First-principles data

compound  symmetry  method  hole mass (along b) [m_e]  hole mass (at 5° from a) [m_e]  hole mass (at 5° from the normal to the ab plane) [m_e]
monoclinic BaRh2(SeO3)4  P2/c, No. 13  DFT (r2SCAN)  4.1  4.2  19